{"compound": "LaFe3IrSb12", "space_group": "R-3, #148", "system": "temperature: 300, mass of: La, mass: 232.0", "method": "Boltzmann equation in r2SCAN, with La's mass set to 232", "wave-like tunneling fraction of the lattice thermal conductivity at 300 K from the Boltzmann transport equation in r2SCAN with the mass of one element altered [%]": 5.62, "r2SCAN BTE 4ph share of heat-carrying phonon scattering at T = 300 K with mass substitution on one element [%]": 6.1, "phonon mean free path at 50% cumulative lattice thermal conductivity at 300 K (BTE, r2SCAN, one element's mass changed) [nm]": 23.5, "r2SCAN phonon thermal conductivity in the a direction at 300 K from Boltzmann transport theory with one element's mass artificially altered [W/(m·K)]": 2.74, "b-axis lattice thermal conductivity at 300 K (BTE, r2SCAN) with the atomic mass of one element changed [W/(m·K)]": 2.74, "phonon thermal conductivity in the c direction at 300 K from the BTE with r2SCAN force constants and one element assigned a different mass [W/(m·K)]": 2.81}
{"compound": "BeGeN2", "space_group": "P-4m2", "system": "temperature: 300, mass of: Ge, mass: 50.4", "method": "Boltzmann equation in r2SCAN, with Ge's mass set to 50.4", "wave-like tunneling fraction of the lattice thermal conductivity at 300 K from the Boltzmann transport equation in r2SCAN with the mass of one element altered [%]": 0.00, "r2SCAN BTE 4ph share of heat-carrying phonon scattering at T = 300 K with mass substitution on one element [%]": 2.0, "phonon mean free path at 50% cumulative lattice thermal conductivity at 300 K (BTE, r2SCAN, one element's mass changed) [nm]": 150.6, "r2SCAN phonon thermal conductivity in the a direction at 300 K from Boltzmann transport theory with one element's mass artificially altered [W/(m·K)]": 167.18, "b-axis lattice thermal conductivity at 300 K (BTE, r2SCAN) with the atomic mass of one element changed [W/(m·K)]": 167.18, "phonon thermal conductivity in the c direction at 300 K from the BTE with r2SCAN force constants and one element assigned a different mass [W/(m·K)]": 87.42}
{"compound": "Ca2Pt3O8", "space_group": "R-3m, #166", "system": "temperature: 300, mass of: Pt, mass: 72.6", "method": "Boltzmann equation in r2SCAN, with Pt's mass set to 72.6", "wave-like tunneling fraction of the lattice thermal conductivity at 300 K from the Boltzmann transport equation in r2SCAN with the mass of one element altered [%]": 1.11, "r2SCAN BTE 4ph share of heat-carrying phonon scattering at T = 300 K with mass substitution on one element [%]": 3.2, "phonon mean free path at 50% cumulative lattice thermal conductivity at 300 K (BTE, r2SCAN, one element's mass changed) [nm]": 89.6, "r2SCAN phonon thermal conductivity in the a direction at 300 K from Boltzmann transport theory with one element's mass artificially altered [W/(m·K)]": 34.16, "b-axis lattice thermal conductivity at 300 K (BTE, r2SCAN) with the atomic mass of one element changed [W/(m·K)]": 34.16, "phonon thermal conductivity in the c direction at 300 K from the BTE with r2SCAN force constants and one element assigned a different mass [W/(m·K)]": 18.84}
{"compound": "AgAl3As2Te2", "space_group": "P-4m2, #115", "system": "temperature: 300, mass of: As, mass: 121.8", "method": "Boltzmann equation in r2SCAN+rVV10, with As's mass set to 121.8", "wave-like tunneling fraction of the lattice thermal conductivity at 300 K from the Boltzmann transport equation in r2SCAN with the mass of one element altered [%]": 3.00, "r2SCAN BTE 4ph share of heat-carrying phonon scattering at T = 300 K with mass substitution on one element [%]": 22.4, "phonon mean free path at 50% cumulative lattice thermal conductivity at 300 K (BTE, r2SCAN, one element's mass changed) [nm]": 17.0, "r2SCAN phonon thermal conductivity in the a direction at 300 K from Boltzmann transport theory with one element's mass artificially altered [W/(m·K)]": 3.83, "b-axis lattice thermal conductivity at 300 K (BTE, r2SCAN) with the atomic mass of one element changed [W/(m·K)]": 3.83, "phonon thermal conductivity in the c direction at 300 K from the BTE with r2SCAN force constants and one element assigned a different mass [W/(m·K)]": 0.89}
{"compound": "HgZn2Sb3", "space_group": "P21/c", "system": "temperature: 300, mass of: Hg, mass: 112.4", "method": "Boltzmann equation in r2SCAN, with Hg's mass set to 112.4", "wave-like tunneling fraction of the lattice thermal conductivity at 300 K from the Boltzmann transport equation in r2SCAN with the mass of one element altered [%]": 15.98, "r2SCAN BTE 4ph share of heat-carrying phonon scattering at T = 300 K with mass substitution on one element [%]": 19.4, "phonon mean free path at 50% cumulative lattice thermal conductivity at 300 K (BTE, r2SCAN, one element's mass changed) [nm]": 82.4, "r2SCAN phonon thermal conductivity in the a direction at 300 K from Boltzmann transport theory with one element's mass artificially altered [W/(m·K)]": 1.29, "b-axis lattice thermal conductivity at 300 K (BTE, r2SCAN) with the atomic mass of one element changed [W/(m·K)]": 0.72, "phonon thermal conductivity in the c direction at 300 K from the BTE with r2SCAN force constants and one element assigned a different mass [W/(m·K)]": 1.11}
{"compound": "MgBe2S3", "space_group": "I-4m2, #119", "system": "temperature: 300, grain: 20, mass of: Mg, mass: 65.4", "method": "Boltzmann equation in r2SCAN, with Mg's mass set to 65.4", "wave-like tunneling fraction of the lattice thermal conductivity at 300 K from the Boltzmann transport equation in r2SCAN with the mass of one element altered [%]": 0.47, "r2SCAN BTE 4ph share of heat-carrying phonon scattering at T = 300 K with mass substitution on one element [%]": 5.4, "phonon mean free path at 50% cumulative lattice thermal conductivity at 300 K (BTE, r2SCAN, one element's mass changed) [nm]": 101.9, "r2SCAN phonon thermal conductivity in the a direction at 300 K from Boltzmann transport theory with one element's mass artificially altered [W/(m·K)]": 27.94, "b-axis lattice thermal conductivity at 300 K (BTE, r2SCAN) with the atomic mass of one element changed [W/(m·K)]": 27.94, "phonon thermal conductivity in the c direction at 300 K from the BTE with r2SCAN force constants and one element assigned a different mass [W/(m·K)]": 13.98}
{"compound": "Cs2CdSnSe4", "space_group": "C2/c, #15", "system": "temperature: 300, mass of: Cs, mass: 39.1", "method": "Boltzmann equation in r2SCAN+rVV10, with Cs's mass set to 39.1", "wave-like tunneling fraction of the lattice thermal conductivity at 300 K from the Boltzmann transport equation in r2SCAN with the mass of one element altered [%]": 48.69, "r2SCAN BTE 4ph share of heat-carrying phonon scattering at T = 300 K with mass substitution on one element [%]": 27.1, "phonon mean free path at 50% cumulative lattice thermal conductivity at 300 K (BTE, r2SCAN, one element's mass changed) [nm]": 13.8, "r2SCAN phonon thermal conductivity in the a direction at 300 K from Boltzmann transport theory with one element's mass artificially altered [W/(m·K)]": 0.35, "b-axis lattice thermal conductivity at 300 K (BTE, r2SCAN) with the atomic mass of one element changed [W/(m·K)]": 0.34, "phonon thermal conductivity in the c direction at 300 K from the BTE with r2SCAN force constants and one element assigned a different mass [W/(m·K)]": 0.23}
{"compound": "TaBO4", "space_group": "I41/amd", "system": "temperature: 300, mass of: Ta, mass: 92.9", "method": "Boltzmann equation in r2SCAN, with Ta's mass set to 92.9", "wave-like tunneling fraction of the lattice thermal conductivity at 300 K from the Boltzmann transport equation in r2SCAN with the mass of one element altered [%]": 0.99, "r2SCAN BTE 4ph share of heat-carrying phonon scattering at T = 300 K with mass substitution on one element [%]": 2.1, "phonon mean free path at 50% cumulative lattice thermal conductivity at 300 K (BTE, r2SCAN, one element's mass changed) [nm]": 136.7, "r2SCAN phonon thermal conductivity in the a direction at 300 K from Boltzmann transport theory with one element's mass artificially altered [W/(m·K)]": 43.34, "b-axis lattice thermal conductivity at 300 K (BTE, r2SCAN) with the atomic mass of one element changed [W/(m·K)]": 43.34, "phonon thermal conductivity in the c direction at 300 K from the BTE with r2SCAN force constants and one element assigned a different mass [W/(m·K)]": 55.45}